First-principles data

Re2YSiC [Cmcm] by PW91 → density of states within about 0.2 eV of the Fermi level 0.448 states/eV per atom
CuPt-type GaInAs2, +2% biaxial strain in the (0001) plane, other dimensions held by DFT (r2SCAN) (remark: doubtful: the gap is so narrow that the bands may be crossed or inverted) → calculated smallest direct gap 0.103 eV; vs lab value: Ga0.5In0.5As (alloy, F-43m): band gap 0.72 eV (polycrystal, 300 K, direct, n = 5e16 to 2.5e18 cm-3, photoconductivity)
zinc-blende HfC [F-43m], +3% uniaxial strain along [001], other dimensions held by GLLB-SC (remark: doubtful) → hole mass (harmonic mean over directions) 0.791 m_e
TiVGe4 [F222], -0.8% uniaxial strain along [100] by rev-vdW-DF2 → density of states within about 0.2 eV of the Fermi level 0.461 states/eV per atom
Br2Cl3F3 [Cm] by DFT (LDA) (remark: doubtful) → mean electron effective mass 1.53 m_e
Ti5NbC2N2 [C2] by GFN1-xTB (tight binding) → lowest optical phonon at the zone centre (negative if imaginary) 152.8 cm⁻¹
Ni3RuSi2 [P-3m1] by DFT (PBEsol) (remark: doubtful: it includes the strain energy of another functional's geometry) → formation energy -0.53 eV/atom
ScTaO4 [P-4m2], at 5 GPa by DFT (PBEsol) → hole mass (harmonic mean over directions) 1.143 m_e
Si3C2Ge [P3m1] by MACE-MPA-0 (machine-learned potential) → lowest optical phonon at the zone centre (negative if imaginary) 40.99 cm⁻¹
Ge5Si [Imm2], +1% biaxial strain in the (001) plane by DFT (PBEsol) → energy relative to the unstrained cell 1.758 meV/atom, mean in-plane stress, positive in tension 1.292 GPa
Al2BiLaO6 [I-42m] by revPBE → mean electron effective mass 0.31 m_e
SnGeBi2Se5 [R3m] by rev-vdW-DF2 → calculated band gap 0.00 eV
MoTiLi2O6 [P4/mmm] by DFT (r2SCAN) (remark: doubtful: so small a gap may close between the k-points) → calculated band gap 0.03 eV
SnSSe, sheet, +2.4% biaxial strain in its plane by MACE-MPA-0 (machine-learned potential) (remark: without LO-TO splitting) → highest zone-center phonon frequency 277 cm-1
Al4TeSeS2 [P3m1], +1.5% uniaxial strain along [1-100] by PET-OMAD-S+D3(BJ) (machine-learned potential) → volume 23.2 Å³/atom
GeSiC2 [P3m1], +2.4% biaxial strain in the (11-20) plane by MACE-MPA-0 (machine-learned potential) (remark: without LO-TO splitting) → highest zone-center phonon frequency 709 cm-1
Cd5PbS2Se4 [Cm] by DFT (r2SCAN) → lattice constant a 18.84 Å, lattice constant b 4.307 Å, lattice constant c 8.752 Å, density 5.462 g/cm³, mean distance to the nearest neighbour 2.619 Å, β of the conventional cell 100.3 °
Ti3WHfC5 [R3m] by DFT (r2SCAN) → density of states within about 0.2 eV of the Fermi level 0.204 states/eV per atom
InAg2 [P6_3/mmc], at 2.5 GPa by AM05 → density of states within about 0.2 eV of the Fermi level 0.242 states/eV per atom
SnGeSi2O8 [Imm2] by DFT (PBEsol) (remark: without LO-TO splitting) → highest zone-center phonon frequency 882 cm-1
MgGeO2I2 [Pmm2] by DFT (LDA) (remark: doubtful: it includes the strain energy of another functional's geometry) → formation energy -1.57 eV/atom
GaAlP2 [P-4m2], -1.5% uniaxial strain along [100] by rSCAN → energy relative to the unstrained cell 2.226 meV/atom, uniaxial stress, positive in tension -2.279 GPa
NiCoHfSi2 [I-4m2], +0.75% biaxial strain in the (100) plane by PET-OMat-S (machine-learned potential) → energy relative to the unstrained cell 1.208 meV/atom, mean in-plane stress, positive in tension 1.935 GPa
Zn2PI [P-6m2], at 0.5 GPa by revPBE → calculated band gap 0.00 eV